Simulation summary

diamond-cubic Ge, Cu$_{Ge}$, at the measured lattice, charge 0, spin 1/2, about Cs symmetry, nucleus: Ge with 1 Cu at 2.30 Å and 3 Ge at 2.45 Å, 2.3 Å from the atom with the most spin; HSE06 (remark: probably depends on the cell's size; sensitive to the k-mesh; rough, as it's sensitive to the k-mesh; the isotropic part lacks core polarization); isotropic ⁷³Ge hyperfine constant 4.99 MHz; ⁷³Ge dipolar hyperfine constant T (A∥ = a$_{iso}$ + 2T) 0.23 MHz
thermal ALD of MoSi2 on Si-terminated tetragonal MoSi2(112) from Mo(CO)6, then SiH3N(CH3)2, doses: 10 Pa for 2 s then 100 Pa for 10 s, with 5 s purges; a mean-field microkinetic model on optB88-vdW//rev-vdW-DF2 (worse than guessing on published processes) (remark: this model missed its lab check; the model has no sink for the precursor's carbon, so any that stays limits growth; saturation is unsure, as dense layers rebuild the surface; no growth of MoSi2, with solid Si3N4 favoured; that may be false, as this functional puts deposition too far uphill); net Mo growth per cycle at 100 °C 0.00 atoms/nm²; net Si growth per cycle at 100 °C 0.00 atoms/nm²
α-cristobalite SiO2(101) with 4.9 single silanols per nm², reaction O-H* + Al(OiPr)3 → O-Al(OiPr)2* + iPrOH (first ligand exchange), 1.63 nm² cell; HSE06-D3(BJ)//r2SCAN+rVV10; slab ε$_{LUMO}$ referenced to the vacuum level (after the step, any evolved gas removed) -1.12 eV
monoclinic Ga$_2$O$_3$, Mn$_{Ga}$, charge -1, spin 5/2, on the Ga site with 6 O at a mean 2.00 Å, about Cs symmetry, nucleus: O with 2 Ga at 1.80 to 1.89 Å and 1 Mn at 2.09 Å, 2.09 Å from the atom with the most spin, mean of 2 alike; r2SCAN on HSE06 geometries (remark: in a test radical the isotropic part was over 25% off the all-electron value); Fermi contact hyperfine coupling a$_{iso}$ of ¹⁷O -10.5 MHz; ¹⁷O anisotropic HFCC A$_{aniso}$ (A∥ = A$_{iso}$ + 2A_aniso) -1.15 MHz
C DB with three Si nearest neighbours near the interface of SiO$_2$/4H-SiC, polar faces, 0.8 Å into the 4H-SiC from interface 2, the C face, (000-1), of 4H-SiC against SiO2, total charge +1, reaction: among the atoms of C-H + H in a bond of the channel, a step that breaks C-H and Si-H and forms C-H and C-Si; r2SCAN (remark: one path at one site in one model; a more direct path may be much lower; the products have a lower arrangement; the same calculation in HSE06 missed its lab check); barrier height for the reverse reaction 0.79 eV
CH$_3$C(CH$_2$)NH$_2$/NiAl(100) (Al-terminated); RPBE//rev-vdW-DF2 (remark: the same calculation in rev-vdW-DF2 missed its lab check); surface binding energy of the adsorbate, E$_b$ (negative if bound) -1.59 eV; formation energy (gas-phase references: CH$_4$, NH$_3$, H$_2$) 2.06 eV
amorphous HfO$_2$ surface at a coverage of 6.7 OH per nm², Cl atom (bonded to Hf of the surface) of reacted SiH3Cl (split into SiH3 (on O) and Cl (on Hf)), coverage 0.84 × 10¹⁴ cm⁻²; PBEsol ΔSCF on r2SCAN+rVV10 geometries (remark: not checked against measurements; one small patch, and a learned potential made the glass; other products may be lower); chemical shift ΔE$_b$ of the chlorine 2p3/2 binding energy relative to chlorine bonded to silicon in SiH$_3$Cl vapour -3.45 eV
c-BN, Be$_{B}$-V$_{N}$, most stable geometry for each charge state; HSE06 (remark: not checked against measurements); ΔE$_f$ (q = 0) at a hydrostatic volume change ΔV/V$_0$ = -1.5% 9 meV; ΔE$_f$ (q = 0) at a hydrostatic volume change ΔV/V$_0$ = +1.5% -20 meV; change in defect formation energy at -2% biaxial strain in the (001) plane, most favorable orientation, charge state 0 -28 meV; change in defect formation energy at +2% biaxial strain in the (001) plane, most favorable orientation, charge state 0 -84 meV; strain-induced shift in formation energy for the lowest-energy defect orientation, uniaxial stress along [110], -1% strain, q = 0 -14 meV; strain-induced shift in formation energy for the lowest-energy defect orientation, uniaxial stress along [110], +1% strain, q = 0 -32 meV
amorphous indium gallium zinc oxide with an atomic ratio of In:Ga:Zn = 1:3:6, Ga atom (bonded to 4 O at 1.77 to 1.88 Å), non-defective cell, melt-quench realization 6; LAK on r2SCAN geometries (remark: such values missed their lab check; a learned potential made the glass; the sign means little, as η is near 1); NQCC C_Q for Ga-71 -16.2 MHz
bixbyite In$_2$O$_3$ (Ia$\bar{3}$), Ru$_{In}$, indium site with S$_6$ site symmetry, charge +2, 3 unpaired electrons, no scattering by free carriers, 1e20 defects per cm³; PBEsol (partly with r2SCAN force constants) + T-matrix and Boltzmann transport (remark: the same calculation in r2SCAN missed its lab check on dopants that give free carriers; the defect's scattering is probably a little low; leaves out scattering by the defect's spin or reorientation; the change in the bonds probably reaches beyond the atoms calculated); phonon thermal conductivity at 300 K with defect-induced force-constant changes but no mass difference 11.8 W m⁻¹ K⁻¹
free-standing (001) slab of antipolar orthorhombic (Pbca) ZrO$_2$ with 6 cation layers, indexed on a 10.1 × 5.3 × 5.1 Å cell, bare, doped with 2 N for O and 1 O vacancy per 53 Å² cell, dopants in the outermost cation layer; r2SCAN+rVV10 (remark: not checked against measurements; includes a lasting rearrangement of the host); ΔE$_{sol}$ (reactant NH$_3$, product H$_2$O) 2.596 eV per N; vacuum-level step change ΔΔE_vac (doped minus undoped, dopant side minus opposite side) 0.32 eV
Si(100)-(2×1), with one F on each dimer atom, surface Si atom (bonded to F and 3 Si, and to N of the adsorbate; 1.2 Å below the adsorbate-free surface's top heavy atom) beside intact adsorbed Ti(NMe2)4, coverage 0.85 per nm²; r2SCAN ΔSCF on r2SCAN+rVV10 geometries (remark: its lab check passed, but had no case like this; partly dissociated, with a bond stretched by over 18%; at best metastable, as a reacted form is lower); E$_B$(Si 2p3/2) (adsorbate-free surface E$_{vac}$ = 0, calibrated to one experimental line) 106.73 eV; ΔBE(Si 2p3/2) vs. the substrate peak 1.18 eV; initial-state term of ΔE$_B$(Si 2p3/2) relative to the substrate line 0.93 eV; final-state (screening) contribution to the Si 2p3/2 binding energy shift from the substrate line 0.25 eV
ZrSi$_2$ (Cmcm), vacancy-mediated antimony diffusion, Si-site substitution with a V_Si partner, c < a < b setting; optB86b-vdW on r2SCAN geometries (remark: the same calculation in r2SCAN missed its lab check); activation energy of diffusion at a fixed vacancy concentration 0.67 eV
reaction Ir(MeCp)(cod)* + O* → Ir(MeCp)* + cyclo[CH(O)CH2CH2CHCHCH2CH2CH]* on Ir(111) precovered with 5.0 O per nm², 1.61 nm² cell, cod: 1,5-cyclooctadiene; rev-vdW-DF2 (remark: DFT didn't follow the whole path); TS Ir···C distance (bond cleavage) 2.13 Å; C-O bond length in the transition state (forming bond) 3.29 Å; modulus of the imaginary harmonic frequency of the transition structure on a rigid slab 147 cm⁻¹; net Bader charge of the adsorbate at the transition state -0.16 e; ZPVE correction to the forward barrier height -0.10 eV
an intermediate of the gas-phase protolysis WH2Cp2 + PH3 → WH2(PH2)Cp + CpH, singlet, whose only reacting bonds are the old W-C and the new W-P; ωB97X-D3(BJ); molar entropy at 298 K and 1 bar referenced to the isolated reactants -140.2 J/(mol K); additional inter-reactant W–H bond distance 1.70 Å; Mayer bond order of the additional W–H bond between the two reactants 0.87; Σq_Hirshfeld (atoms of reactant 1) 0.24 e
Ge (Fd-3m) with Mg on 0.781% of the Ge sites (3.4×10²⁰ cm⁻³), periodic array of neutral dopants, at the undoped r2SCAN lattice, no spin-orbit coupling, conduction band edge taken at L; TASK on r2SCAN geometries (remark: not checked against measurements); valence band edge shift due to doping (lowest split component) -0.463 eV; spectral weight w of the lowest-lying state split from the VB edge 15 %; dopant-induced energy shift of the second-lowest-lying state split from the valence-band edge 0.150 eV; spectral weight of the second-lowest VBM-derived level 83 %